Formula; Space group; Case; Method; Remark; Result
triclinic C₄H₁₀N₄O₂; P-1; under 4 GPa pressure; r2SCAN+D3(BJ); doubtful: the cell isn't fully relaxed; volume 7.0 Å³/atom
monoclinic C₁₂H₁₆CdN₂S₈; C2/m; -; r2SCAN+D3(BJ); -; electron effective mass 1.76 m_e
NiAu2; I4/mmm; -; DFT-PBEsol; doubtful: it relaxed to a cell whose proportions differ from the given one's by over 8%; "reflectance at 589 nm 60.93 %; refractive index at 589 nm 2.517; extinction coefficient at 589 nm 3.660; extinction coefficient at 193 nm 1.632"
orthorhombic Au₇AgCuSn₃; Imm2; uniaxial [010] strain of +2.4%, laterally clamped; DFT-HSE06; -; density of states within about 0.4 eV of the Fermi level 0.270 states/eV per atom
trigonal SrPbMgH₆; P3m1; sheared by +1.2% between the [0001] and [1-100] axes; TM; -; calculated band gap 1.68 eV
tetragonal La₄Si₂O; I4/mmm; -; DFT-r2SCAN; -; density of states within about 0.2 eV of the Fermi level 0.948 states/eV per atom
CdSnGePAs; P1; -; DFT-PBEsol; -; lowest optical phonon at the zone centre (negative if imaginary) 33.12 cm⁻¹
tetragonal Ba₂Zn₇Sn; P-4m2; -; DFT-HSE06; doubtful: it includes the strain energy of another functional's geometry; formation energy -0.23 eV/atom
rhombohedral Si₇Ge₂Sn₅; R3m; under 1 GPa pressure; DFT-HSE06; -; calculated smallest direct gap 0.445 eV
triclinic Li₂HAsS₄; P1; -; DFT-PBEsol; -; volume 18.9 Å³/atom
Te2I; C2/m; -; PET-OMat-S+D3(BJ) (machine-learned potential); -; bulk modulus 18 GPa
monoclinic La₂YIn₃S₆; C2/m; -; DFT (LDA); doubtful: it includes the strain energy of another functional's geometry; formation energy -1.46 eV/atom
tetragonal Rh₄CuZnGa₂; I4mm; -; DFT-PBEsol; -; volume 13.2 Å³/atom
triclinic ordered Sn₁.₅Ge₁.₅Cl₈; P1; uniaxial [100] strain of +4.5%, laterally clamped; rVV10; doubtful; electron effective mass 1.83 m_e
orthorhombic C₃Si₂; Imma; -; SevenNet-0 (machine-learned potential); doubtful: it relaxed to a cell whose proportions differ from the given one's by over 8%; formation energy 0.43 eV/atom
orthorhombic TiWCo₅RuAl₄; Pmmm; -; DFT-PBEsol; -; magnetic moment 0.20 μB/atom